With PBEsol, we obtain for WO3 (space group Pm-3m) (remark: doubtful) an energy relative to the Pbcm phase of 34.18 meV atom⁻¹.